Computed values

## tetragonal ordered Zr$_{0.5}$Ti$_{0.5}$Al (space group P4/mmm)
r2SCAN results
imaginary dielectric function ε$_2$ (interband only) at 3 eV: 14
imaginary dielectric function ε$_2$ (interband only) at 5 eV: 11

## orthorhombic intermetallic Hf$_5$Ru$_6$In (space group Immm)
r2SCAN results
second-order elastic constant C$_{11}$: 341 GPa
second-order elastic constant C$_{12}$: 123 GPa
second-order elastic constant C$_{13}$: 159 GPa
second-order elastic constant C$_{22}$: 378 GPa
second-order elastic constant C$_{23}$: 124 GPa
second-order elastic constant C$_{33}$: 341 GPa